{"compound": "tetragonal Ca₄MgAg", "space_group": "P4/mmm", "method": "DFT (r2SCAN)", "mean Bader basin volume (Ca) [Å³]": 21.1, "mean Bader basin volume (Mg) [Å³]": 63.9, "mean Bader basin volume (Ag) [Å³]": 49.4}
{"compound": "ScRh5Al4", "space_group": "P4/mmm", "method": "DFT (r2SCAN)", "mean Bader basin volume (Sc) [Å³]": 9.6, "mean Bader basin volume (Rh) [Å³]": 21.5, "mean Bader basin volume (Al) [Å³]": 5.3}
{"compound": "tetragonal Rh₅Pt₄", "space_group": "I4/mmm", "method": "DFT (r2SCAN)", "mean Bader basin volume (Rh) [Å³]": 13.5, "mean Bader basin volume (Pt) [Å³]": 15.6}
{"compound": "SrY3S4", "space_group": "Cmmm", "method": "DFT (r2SCAN)", "mean Bader basin volume (Sr) [Å³]": 17.3, "mean Bader basin volume (Y) [Å³]": 15.7, "mean Bader basin volume (S) [Å³]": 28.6}
{"compound": "rhombohedral Sr₃Zn₇Al₂", "space_group": "R3̄m", "method": "DFT (r2SCAN)", "mean Bader basin volume (Sr) [Å³]": 19.4, "mean Bader basin volume (Zn) [Å³]": 22.1, "mean Bader basin volume (Al) [Å³]": 16.8}
{"compound": "trigonal BaCaAu₂In₂", "space_group": "P3̄m1", "method": "DFT (r2SCAN)", "mean Bader basin volume (Ba) [Å³]": 30.1, "mean Bader basin volume (Ca) [Å³]": 13.6, "mean Bader basin volume (Au) [Å³]": 33.4, "mean Bader basin volume (In) [Å³]": 27.4}
{"compound": "triclinic C₇H₁₄ClNO₆", "space_group": "P1̄", "method": "r²SCAN+rVV10", "mean Bader basin volume (C) [Å³]": 7.1, "mean Bader basin volume (H) [Å³]": 4.7, "mean Bader basin volume (O) [Å³]": 16.2, "mean Bader basin volume (N) [Å³]": 9.0, "mean Bader basin volume (Cl) [Å³]": 33.7}
{"compound": "tetragonal Ba₂IrO₄", "space_group": "I4₁/acd", "method": "DFT (r2SCAN)", "mean Bader basin volume (Ba) [Å³]": 22.7, "mean Bader basin volume (Ir) [Å³]": 11.9, "mean Bader basin volume (O) [Å³]": 12.7}
{"compound": "tetragonal NdPt₂Ge₂", "space_group": "P4/nmm", "method": "DFT (r2SCAN)", "mean Bader basin volume (Nd) [Å³]": 19.3, "mean Bader basin volume (Pt) [Å³]": 22.6, "mean Bader basin volume (Ge) [Å³]": 15.2}
{"compound": "orthorhombic CsYAuTe₃", "space_group": "Cmcm", "method": "r²SCAN+rVV10", "mean Bader basin volume (Cs) [Å³]": 38.0, "mean Bader basin volume (Y) [Å³]": 15.9, "mean Bader basin volume (Au) [Å³]": 26.4, "mean Bader basin volume (Te) [Å³]": 42.7}
{"compound": "orthorhombic Eu₂RhSbO₇", "space_group": "Imma", "method": "DFT (r2SCAN)", "mean Bader basin volume (Eu) [Å³]": 15.1, "mean Bader basin volume (Rh) [Å³]": 12.0, "mean Bader basin volume (Sb) [Å³]": 9.1, "mean Bader basin volume (O) [Å³]": 12.6}
{"compound": "YPtSi", "space_group": "Pnma", "method": "DFT (r2SCAN)", "mean Bader basin volume (Y) [Å³]": 14.3, "mean Bader basin volume (Pt) [Å³]": 25.3, "mean Bader basin volume (Si) [Å³]": 16.2}